Task: estimate the DFT-r2SCAN result for La2Cu5Si3 (Ibam).
Answer: density of electronic states at ε<sub>F</sub> 0.51 per eV per atom

Task: estimate the DFT-r2SCAN result for the calcium hafnium zirconium phosphide Ca<sub>2</sub>HfZrP<sub>4</sub> (P2/m, #10).
Answer: wavelength of the dip in reflectivity 420 nm and reflectivity at the dip 26 %

Q: What does r2SCAN shifted to the HSE06 gap give for Li<sub>2</sub>SH<sub>2</sub>Se (Pm, #6)?
A: The refractive index at 589 nm for light polarized along b is 1.81, the refractive index for 589 nm light polarised parallel to the c-axis is 1.83 and the index of refraction for 589 nm light polarized perpendicular to the bc-plane is 1.88.

Task: estimate the DFT-r2SCAN result for K3InF7 (Cm).
Answer: electron band mass 8.60 mₑ

Q: What does r2SCAN+U give for the zinc chromium protactinium oxide ZnCr<sub>2</sub>PaO<sub>8</sub> (F222, #22)?
A: The m<sub>e</sub>* along a is 8.7 mₑ, the electron effective mass along b is 15 mₑ and the m<sub>e</sub>* along c is 32 mₑ.

Task: estimate the DFT-r2SCAN result for the cobalt zirconium sulfide CoZr<sub>4</sub>S<sub>8</sub> (C2/m, #12).
Answer: shear modulus G 38.3 GPa, E-modulus 94.7 GPa, Poisson's ratio 0.24, volumetric mass density 4.24 g/cm3, inverse volume compressibility 58.3 GPa and universal anisotropy index A^U 0.96

Q: What does DFT-HSE06 give for BiLa<sub>3</sub>O<sub>4</sub>Se<sub>3</sub> (Amm2, #38)?
A: The calculated smallest direct gap is 2.27 eV, the calculated fundamental gap including spin–orbit effects is 1.95 eV and the calculated lowest direct energy gap with spin–orbit effects is 2.09 eV.

Task: estimate the r2SCAN+rVV10 result for the gallium sulfide GaS (C2/m, #12).
Answer: electron band mass 0.37 mₑ